First-principles data

Ni$_5$Mo (space group P$\bar{6}$2m) was studied in DFT (r2SCAN), where its quadratic spin-wave dispersion coefficient equals 206 meV Å² and its micromagnetic exchange stiffness equals 0.91 pJ/m.
Within DFT (r2SCAN), ZrRu4Zn2Ge (space group P4/mmm) is found to have a quadratic spin-wave dispersion coefficient of 291 meV Å² and a micromagnetic exchange stiffness of 1.2 pJ/m.